formula	space group	system	functional	remark	result
Y2ScCu3O6	C2/m, #12	-	r²SCAN	-	max. Γ phonon freq. (computed cell) 687.3 1/cm; formation energy referenced to the R-3m phases of ScCuO2 and YCuO2 11.88 meV per atom
TiMo2	Fd-3m, #227	-	HSE	-	max. Γ phonon freq. (computed cell) 369.1 1/cm; Poisson's ratio (Voigt–Reuss–Hill average) 0.336; isotropic aggregate VP 6.374 km s⁻¹; isotropic aggregate VS 3.170 km s⁻¹; Debye temperature from elastic constants 415.7 K
Cs4PI	C2/m, #12	-	GGA-PBEsol	doubtful: it relaxed to a cell whose proportions differ from the given one's by over 8%	max. Γ phonon freq. (computed cell) 178.0 1/cm
BaSrTlTaO6	F-43m, #216	-	GGA-PBEsol	-	max. Γ phonon freq. (computed cell) 823.7 1/cm
MgCdAt4	I41/a, #88	-	HSE06+D3	-	max. Γ phonon freq. (computed cell) 272.4 1/cm; formation energy referenced to the P42/nmc phases of MgAt2 and CdAt2 0.324 meV per atom
KNaYScTe4	P2/m, #10	-	HSE	-	max. Γ phonon freq. (computed cell) 222.7 1/cm; formation energy referenced to the P2/m phases of K2YScTe4 and Na2YScTe4 21.74 meV per atom
Rb3NaCuI5	Imm2, #44	-	MACE-MPA-0 (machine-learned potential)	-	max. Γ phonon freq. (computed cell) 197.8 1/cm
RaSrO2	R-3m, #166	-	r2SCAN+D3(BJ)	-	max. Γ phonon freq. (computed cell) 408.3 1/cm
Mg4SiGeO8	I-4	-	r2SCAN+D3(BJ)-ATM	-	max. Γ phonon freq. (computed cell) 914.0 1/cm; formation energy referenced to the I-42d phases of Mg2SiO4 and Mg2GeO4 5.831 meV per atom
GdGeO	C2/m, #12	on the lattice of GdSiO	r²SCAN	-	max. Γ phonon freq. (computed cell) 501.0 1/cm; largest on-site spin moment 6.905 μ_B
MgBeCu2F8	P-1, #2	-	HSE	-	max. Γ phonon freq. (computed cell) 773.1 1/cm; largest on-site spin moment 0.851 μ_B
LaSeS	Cm, #8	-	r²SCAN	-	max. Γ phonon freq. (computed cell) 399.4 1/cm; formation energy referenced to the Immm phases of LaSe2 and LaS2 15.41 meV per atom